Calculated properties

Crystal, Space group, System, Method, Energy of substitution [eV]
Mg2RuIn, "P6_3/mmc, #194", "Pb_In defect, 1 in 8", DFT-PBEsol, 0.4